Calculated properties

Calculations on RuOCl2 (Immm) (at 6 GPa) with r2SCAN+rVV10 yield a density of states within about 0.2 eV of the Fermi energy of 0.237 states/eV per atom and a mean magnitude of the group velocity on the Fermi surface of 7.388 10⁵ m/s.